Calculated properties

| crystal | symmetry | case | method | remark | result |
|---|---|---|---|---|---|
| cubic Y2O3 | - | substitutional Ru on the Y site, 8a site, 6-fold coordinated by O, average neighbour distance 2.28 Å, at the chemical potentials giving the lowest formation energy, μ_Ru = 0 eV and μ_Y = -6.8 eV referenced to the elements | r2SCAN with HSE06 band edges | an unsure finite-size correction; not checked against measurements | formation energy E_f of the defect with charge +4 for a Fermi level at the top of the valence band -3.85 eV; formation energy E_f of the defect with charge -4 for a Fermi level at the top of the valence band 21.26 eV |
| AlSb | F-43m | Si on Al's site, charge +1, no free-carrier scattering, 1e20 defects/cm³ | PBEsol (partly with r2SCAN force constants) + T-matrix and Boltzmann transport | the same calculation in r2SCAN missed its lab check on dopants that give free carriers; the defect's scattering is probably a little low | phonon thermal conductivity at 300 K with mean free paths limited to 20 nm by boundary scattering 4.38 W m-1 K-1; phonon thermal conductivity at 300 K with mean free paths limited to 100 nm by boundary scattering 10.1 W m-1 K-1; phonon thermal conductivity at 300 K with mean free paths limited to 1000 nm by boundary scattering 21.1 W m-1 K-1 |